DFT results

According to one-shot HSE06 on r2SCAN+rVV10 orbitals and geometries, a freestanding (-111)-oriented monoclinic Hf0.5Zr0.5O2 (P21/c) thin film with a thickness of 6 cation layers (Hf and Zr in alternate planes, with 2 H2O taken up on each face, doped with 2 Gd for Hf and 1 O vacancy per 44 Å² cell, dopants in the second cation layer at the face with the higher vacuum level before doping) (remark: not checked against measurements) has an energy to dissolve cubic bixbyite Gd2O3 in the host and precipitate monoclinic HfO2 of 0.476 eV per Gd.